DFT results

Formula; Functional; Remark; Dissociation enthalpy at 298 K [kJ mol⁻¹]; Reaction entropy ΔSr (298 K, 1 bar) [J/(mol K)]
gas-phase reaction [Sn(OEt)2]2 → 2 Sn(OEt)2; PBE0-D3(BJ); not checked against measurements; 163.2; 201